{"formula": "cuprite red copper oxide", "case": "[001]–[110] shear strain: +6.75%", "xc": "rigid-ion Morse (force field)", "lowest Γ-point phonon frequency excluding acoustic modes (imaginary reported as negative) [1/cm]": -40.86}
{"formula": "Ta6CN2", "sg": "P312, no. 149", "case": "-0.8% equibiaxial strain in (10-10)", "xc": "r2SCAN", "DOS near E_F (about ±0.2 eV) [states/eV per atom]": 0.279, "E(ε) − E(0) [meV/atom]": 3.294, "mean biaxial stress (tension positive) [GPa]": -4.762}
{"formula": "ordered InAs0.5Sb0.5", "sg": "P-4m2, no. 115", "xc": "BLYP", "average volume per atom [Å³/atom]": 35}
{"formula": "ordered Mg0.5Zn0.5O", "sg": "P3m1, no. 156", "xc": "PBEsol", "remark": "without LO-TO splitting", "ω_max(Γ) [1/cm]": 535}